First-principles data

Crystal, Symmetry, System, Method, Remark, Result
non-crystalline In–Ga–Zn oxide with [In]:[Ga]:[Zn] = 1:3:2, -, "O atom (bonded to 3 Ga and 1 Zn at 1.89 to 2.08 Å), defect-free, quenched sample 3", LAK on r2SCAN geometries, such values missed their lab check; a learned potential made the glass, nuclear quadrupole coupling constant C_Q of ¹⁷O 1.59 MHz
second transition state in the aqueous cleavage of the Ti-O bond of Ti(OH)3-OTi(OH)3 (a cluster model of TiO2) by H2O2 (keeping its O-O bond), -, "3 further explicit waters, etchant at 1 mol/L, a path on which the metal first binds the new group; at this point: 2 H transfers", B3LYP-D4/C-PCM, -, Ti(central)–O(leaving) bond length 1.857 Å; magnitude of the imaginary vibrational frequency 397 cm-1
Hf2Ni2Sn, "P4/mbm, #127", r2SCAN structure, HSE06 + Boltzmann transport with a constant mean free path, the same calculation in r2SCAN missed its lab check; so anisotropic that a polycrystal's value can lie far from the mean, "weak-field ordinary Hall coefficient at 295 K with the magnetic field along the a axis 1.47 ×10⁻¹⁰ m³/C; weak-field ordinary Hall constant at 295 K for a c-axis field (positive if hole-like) 20.7 ×10⁻¹⁰ m³/C; orientation-averaged normal Hall coefficient at 295 K (low field, negative for n-type conduction) 7.87 ×10⁻¹⁰ m³/C"
gas-phase dissociation AsHMe⁻ → AsH + CH3⁻, -, -, ωB97M-V//ωB97X-D3(BJ), not checked against measurements, dissociation energy at 0 K 3.34 eV
gas-phase dissociation GeCl3(NEt2) → GeCl3 + NEt2, -, -, ωB97M-V//ωB97X-D3(BJ), not checked against measurements, ΔE_diss(0 K) 3.02 eV
TiN(001)–amorphous ZrO2–TiN(001) junction, -, Zr atom (bonded to 5 O at 1.97 to 2.20 Å; 3.4 Å into the amorphous ZrO2 from the electrode's outer plane) in a stack, r2SCAN ΔSCF, "atoms' shifts narrowly missed their lab check; one small model of the interface; the stack has a lower, rebuilt form; a final state screened by an electron from the metal, up to 1 eV under the poorly screened one; the oxide's binding energies are probably too high", "ΔEB(Zr 3d) relative to ZrF4 vapor (solid referred to the Fermi level, vapor to the vacuum level) -9.04 eV"
an O vacancy in amorphous In-Zn oxide (In:Zn = 1:3), -, "Fermi level at the conduction band minimum, against ½O2", DFT (r2SCAN), a learned potential made the glass; not checked against measurements, "standard deviation over samples of the formation energy at the most stable site, charge +2 0.34 eV; standard deviation over samples of the formation energy at the most stable site, charge 0 0.32 eV"
CH2CHCCH2* dissociation to CH2CCHCH* + H* at the (111) surface of rhodium, -, -, RPBE//rev-vdW-DF2, not checked against measurements, reaction energy with each species adsorbed separately 0.04 eV
bilayer of WSSe (Se-W-S from the bottom) on MoSSe (Se-Mo-S from the bottom) midway between AbA BaB and AbA CbC stacking, -, "sites lettered from the bottom, anions in capitals, strained to a common lattice", DFT (LDA), not checked against measurements, ΔE relative to AbA BaB stacking 30.46 meV per unit cell; interlayer spacing d (between the facing atomic planes) 3.158 Å; electrostatic potential offset between vacuum plateaus (top minus bottom) -1272.4 mV
dissociative electron attachment to gas-phase AsI2 yielding I⁻ and AsI, -, -, PBE0-D3(BJ)//ωB97X-D3(BJ), not checked against measurements, thermochemical onset at 0 K -0.90 eV
beta-gallium oxide, -, "silicon-vacancy pair (Si_Ga–V_Ga), in its lowest form at each charge", DFT (r2SCAN), not checked against measurements, "defect relaxation volume in charge state -2 at EF = E_VBM -4.5 Å3; defect relaxation volume in charge state -2 at EF = E_CBM -18.9 Å3; dΔE_f/dε for (001) in-plane biaxial strain (positive in tension), q = -2, εF = 0 at the VBM 179 meV/%; strain sensitivity of the charged-state formation energy at the VBM, q = -2, uniaxial tensile stress along [100], signed per unit tensile strain -89 meV/%"
amorphous In-Ga-Zn oxide (In:Ga:Zn = 1:1:4), -, "O atom (bonded to 1 In, 1 Ga and 1 Zn; to 2 In, 1 Ga and 1 Zn without the defect; 3.82 Å from the defect) at interstitial H (charge -1; as H on metal; nearest metals Zn at 1.7 Å, In at 1.8 Å, Zn at 2.6 Å, Ga at 3.2 Å and Zn at 3.2 Å)", DFT (r2SCAN), "not checked against measurements; a learned potential made the glass; usually not the lowest form at this charge; without the cell's charged background, about 0.2 eV higher per unit of positive charge; with the core hole its sign may differ", "O 1s binding energy shift without final-state effects, relative to the O average in the defect-free film 0.18 eV; initial-state O 1s core-level binding energy shift relative to the same atom in the defect-free structure -0.43 eV"
gas-phase reaction Nb(O)Me3 → Nb(O)Me2 + Me, -, -, ωB97M-V//PBE0-D3(BJ), not checked against measurements; a structure keeps a stray imaginary mode, "reaction enthalpy for bond cleavage at 298 K 302.7 kJ mol⁻¹; ΔG (298 K, 1 bar) 259 kJ mol⁻¹; ΔG (500 K, 1 bar) 227 kJ mol⁻¹; ΔG (700 K, 1 bar) 195 kJ mol⁻¹"
P at the (11-24)[1-100] symmetric tilt grain boundary in hcp Ru, -, 1.55 solute atoms per nm², DFT (PBEsol), the same calculation in r2SCAN missed its lab check, "impurity segregation energy at its preferred segregation site, relative to its preferred site in bulk ruthenium (negative if bound) -2.22 eV"
"free-standing HfO2 slab (parent phase: polar orthorhombic Pca21, orientation: (101), cation layers: 8)", -, "polar axis c, with 2 × (OH⁻ added on the positive face and H⁺ added on the negative face) per 36 Å² cell", HSE06 on r2SCAN+rVV10 geometries, not checked against measurements, "polymorph energy of the bulk from which the slab was cut, measured from the monoclinic (P21/c) bulk 72.4 meV per cation"
α-SnO, P4/nmm, "interstitial Ti, with the pure elements as reservoirs", r2SCAN+rVV10 with HSE06 band edges, an unsure finite-size correction; a lower state may be missing; not checked against measurements, formation energy with the Fermi level at midgap 0.12 eV; defect charge state q (EF at midgap) 2 e